Computed values

Er2Sn2O7 (Fd-3m) by a search for surface states (r2SCAN) (remark: a learned potential puts a cut that couldn't be used 0.39 J/m² lower; 4f levels left out) => theoretical extension of empty surface states into the gap from the conduction band edge 0.77 eV, theoretical in-gap extent of occupied surface states above the bulk VBM 1.25 eV, theoretical combined extension of occupied and unoccupied surface states into the gap 2.03 eV
cadmium niobate (Fd-3m, cubic) by a search for surface states (r2SCAN) (remark: a learned potential puts a cut that couldn't be used 0.16 J/m² lower; the crystal distorts in a learned potential) => theoretical extension of empty surface states into the gap from the conduction band edge 0.00 eV, theoretical in-gap extent of occupied surface states above the bulk VBM 0.80 eV, theoretical combined extension of occupied and unoccupied surface states into the gap 0.80 eV
barium calcium titanium oxide BaCaTi2O6 (P4/mmm, tetragonal) by a search for surface states (r2SCAN) (remark: may differ on a face or cut of like energy; the crystal distorts in a learned potential) => theoretical extension of empty surface states into the gap from the conduction band edge 0.00 eV, theoretical in-gap extent of occupied surface states above the bulk VBM 0.06 eV, theoretical combined extension of occupied and unoccupied surface states into the gap 0.06 eV
n = 2 Ruddlesden–Popper Sr3Ti2O7 by a search for surface states (r2SCAN) => theoretical extension of empty surface states into the gap from the conduction band edge 0.12 eV, theoretical in-gap extent of occupied surface states above the bulk VBM 0.00 eV, theoretical combined extension of occupied and unoccupied surface states into the gap 0.12 eV
Ag2CdSnSeS3 (Cm) by a search for surface states (r2SCAN+rVV10) (remark: may differ on a face or cut of like energy; a learned potential puts a cut that couldn't be used 0.15 J/m² lower) => theoretical extension of empty surface states into the gap from the conduction band edge 0.00 eV, theoretical in-gap extent of occupied surface states above the bulk VBM 0.01 eV, theoretical combined extension of occupied and unoccupied surface states into the gap 0.01 eV
ordered In0.25Al0.75As (P-43m, cubic) by a search for surface states (r2SCAN) => theoretical extension of empty surface states into the gap from the conduction band edge 0.50 eV, theoretical in-gap extent of occupied surface states above the bulk VBM 0.01 eV, theoretical combined extension of occupied and unoccupied surface states into the gap 0.51 eV
YAlN2 (Pna21) by a search for surface states (r2SCAN) (remark: may differ on a face or cut of like energy) => theoretical extension of empty surface states into the gap from the conduction band edge 0.20 eV, theoretical in-gap extent of occupied surface states above the bulk VBM 0.04 eV, theoretical combined extension of occupied and unoccupied surface states into the gap 0.24 eV
Ga4 Sb2 Sn1 Te1 (I-42m, tetragonal) by a search for surface states (r2SCAN+rVV10) (remark: may differ on a face or cut of like energy; a narrow gap among heavy atoms, without spin-orbit coupling) => theoretical extension of empty surface states into the gap from the conduction band edge 0.00 eV, theoretical in-gap extent of occupied surface states above the bulk VBM 0.00 eV, theoretical combined extension of occupied and unoccupied surface states into the gap 0.00 eV